[HSE06+D3(BJ)] Sc2I3 (scandium iodide) (C2/m), Ti_Sc defect (4-fold site), doped with 8.33% titanium: total spin moment per cell = 1 μB, maximum local spin moment = 1.205 μB
[r2SCAN+D3(BJ)-ATM] ZnP2O4H4 (Pmma), P_i[0] defect, 44 atoms/cell: total spin moment per cell = 1 μB, maximum local spin moment = 0.129 μB
[r2SCAN] LaBiAl2O6 (lanthanum bismuth aluminum oxide) (R32), Sn_Bi defect, substitution level 1/4: total spin moment per cell = 1 μB, maximum local spin moment = 0.326 μB
[PBEsol] TiNbMoCo (F-43m), Cu substituting for Co, 1 in 8 (remark: doubtful): total spin moment per cell = 0.790 μB
[PBEsol] LiNbF6 (R-3), O substituting for F, 16.7% O: total spin moment per cell = 1 μB, maximum local spin moment = 0.718 μB
[PBEsol+U] thortveitite-type Sc2Ge2O7 (C2/m), Mn_Ge defect, substitution level 1/6: total spin moment per cell = 3 μB, maximum local spin moment = 2.857 μB
[r2SCAN+rVV10] BeSe (P4/nmm), neutral Be vacancy, 64-atom cell (remark: doubtful: the moment doesn't fit the electron count, so bands are partly filled on this k-mesh): total spin moment per cell = 1.333 μB, maximum local spin moment = 0.153 μB
[LDA] KBa4Bi3O (potassium barium bismuth oxide) (I4/mcm), V_Ba[0] defect (site 2 of 2), 36 atoms/cell (remark: doubtful: the moment doesn't fit the electron count, so bands are partly filled on this k-mesh): total spin moment per cell = 0.934 μB, maximum local spin moment = 0.139 μB
[PBEsol] BeCd3Te4 (beryllium cadmium telluride) (I-42m), Au_Cd defect (site 1 of 2), substitution level 1/15 (remark: doubtful: the moment doesn't fit the electron count, so bands are partly filled on this k-mesh): total spin moment per cell = 0.558 μB, maximum local spin moment = 0.072 μB
[optB88-vdW] CoB2O4 (C2/c), Sb_Co defect, doped with 12.5% antimony (remark: not the ground state): total spin moment per cell = 20 μB, maximum local spin moment = 2.571 μB
[HSEsol] In2Al3P3Sb2 (R3m), Mg_In defect (next to 1 P and 3 Sb), substitution level 1/8 (remark: doubtful): total spin moment per cell = 0.000 μB, maximum local spin moment = 0.000 μB
[r2SCAN] Sc3In2Ga2N7 (scandium indium gallium nitride) (R3m), Si_N defect (site 3 of 7), doped with 14.3% silicon (remark: doubtful): total spin moment per cell = 0.224 μB, maximum local spin moment = 0.047 μB
[PBEsol] beta1-Cu3Al (Fm-3m), Cr_Cu defect (next to 4 Al and 4 Cu), substitution level 1/24 (remark: doubtful): total spin moment per cell = 2.707 μB
[mBEEF] rock-salt ZnO (Fm-3m), Na_Zn defect, substitution level 1/27 (remark: doubtful): total spin moment per cell = 0.999 μB
[PBEsol] CN (Pnnm), Ga_C defect, substitution level 1/32: total spin moment per cell = 0.926 μB, maximum local spin moment = 0.124 μB
[r2SCAN] ilmenite NiTiO3, Si_Ti defect, substitution level 1/8 (remark: not the ground state): total spin moment per cell = 16 μB, maximum local spin moment = 1.658 μB
[r2SCAN] BaNiSe2O8 (R-3), Br_O defect (3-fold site), substitution level 1/32: total spin moment per cell = 9 μB, maximum local spin moment = 1.715 μB
[r2SCAN+D4] Na2H4AlO4Cl (P4/nmm), Na_Al[0] defect, 48 atoms/cell: total spin moment per cell = 2 μB, maximum local spin moment = 0.190 μB
[LDA] CdInGaO4 (cadmium indium gallium oxide) (Cm), N_O defect (next to 2 Cd, 1 Ga and 1 In), substitution level 1/16: total spin moment per cell = 1.025 μB, maximum local spin moment = 0.579 μB
[AK13] YSc6InN8 (P4/mmm), neutral Sc vacancy (site 3 of 3), 32-atom cell (remark: doubtful: the moment doesn't fit the electron count, so bands are partly filled on this k-mesh): total spin moment per cell = 2.63 μB, maximum local spin moment = 0.311 μB
[LDA] pseudo-hollandite TlCr5Se8, V_Se[0] defect (site 4 of 4), 28 atoms/cell: total spin moment per cell = 32 μB, maximum local spin moment = 3.835 μB
[r2SCAN+rVV10] La2W3O12 (lanthanum tungsten oxide) (C2/c), Ru_W defect (4-fold site), substitution level 1/6: total spin moment per cell = 2 μB, maximum local spin moment = 0.899 μB
[LC-ωPBE] RuTlF6 (ruthenium thallium fluoride) (R-3), Pd_Ru defect, substitution level 1/4: total spin moment per cell = 8 μB, maximum local spin moment = 1.942 μB
[r2SCAN] tetragonal AgInSe2, vanadium dopant on an indium site, substitution level 1/8: total spin moment per cell = 2 μB, maximum local spin moment = 1.882 μB